Computed values

Compound & Symmetry & Case & Theory & Remark & Result \\
\hline
HfZrMo4O16 & Pm & - & CAM-B3LYP & - & calculated E$_{g}$ (direct) 8.084 eV \\
Hf2NbTl & Cmcm & - & r²SCAN+SOC & - & cell volume per atom 20.7 A^3/atom \\
tetragonal Sr$_{3}$TiGeO$_{7}$ & I4mm, No. 107 & at the lattice parameters of Sr$_{3}$TiSnO$_{7}$ & r²SCAN & doubtful & hole effective mass (harmonic mean over directions) 1.706 m_0 \\
orthorhombic Ag$_{2}$Ge$_{4}$O$_{9}$ & Pca2$_{1}$, No. 29 & - & HSE & - & formation energy -1.29 eV/atom \\
tetragonal Ta-Pb compound Ta$_{2}$Pb & I4/mmm, No. 139 & - & GGA-PBEsol & - & calculated electronic band gap 0.00 eV \\
orthorhombic Ti-Nb-Mo compound TiNb$_{2}$Mo$_{9}$ & Immm, No. 71 & - & SevenNet-l3i5 (machine-learned potential) & - & arithmetic mean of the Voigt and Reuss shear moduli 40.39 GPa; Hill-averaged Young's modulus 114.2 GPa; Poisson's ratio from the Hill-averaged bulk and shear moduli 0.414; polycrystalline longitudinal elastic wave velocity v$_{l}$ 5.421 km/s; isotropic aggregate V$_{S}$ 2.077 km/s; Debye temperature (elastic) 277.1 K \\
tetragonal zirconium vanadium antimonide (Zr$_{2}$VSb) & P4/mmm, No. 123 & - & r²SCAN & - & formation energy -0.33 eV/atom \\
monoclinic C$_{18}$H$_{14}$N$_{2}$O$_{2}$S$_{2}$ & P2$_{1}$/c, No. 14 & - & rVV10 & - & arithmetic mean of the Voigt and Reuss shear moduli 5.27 GPa; Hill-averaged Young's modulus 14.30 GPa; Poisson's ratio from the Hill-averaged bulk and shear moduli 0.356 \\
trigonal Mn-Pt-Co compound Mn$_{2}$Pt$_{5}$Co & P3m1, No. 156 & - & SevenNet-l3i5 (machine-learned potential) & - & lowest zone-center optical phonon frequency (negative if imaginary) 23.86 cm⁻¹ \\
B19 TiPt & Pmma, No. 51 & +4.5% strain applied along the [010] axis & r²SCAN+rVV10 & - & 589 nm reflectivity 48.94 %; refractive index at 589 nm 3.307; extinction coefficient at 589 nm 2.712; refractive index at 193 nm 1.538; extinction coefficient at 193 nm 2.498 \\
orthorhombic CuInSbSe$_{4}$ & Imma, No. 74 & - & SevenNet-0 (machine-learned potential) & - & cell volume per atom 25.5 A^3/atom \\
CsHg & Pm-3m & - & r²SCAN & - & electronic density of states near the Fermi level (within about 0.2 eV) 1.197 states/eV per atom; ⟨v$_{F}$⟩ 4.654 10⁵ m/s; arithmetic mean of the Voigt and Reuss shear moduli 4.02 GPa; Hill-averaged Young's modulus 10.38 GPa; Poisson's ratio from the Hill-averaged bulk and shear moduli 0.289; polycrystalline longitudinal elastic wave velocity v$_{l}$ 1.506 km/s \\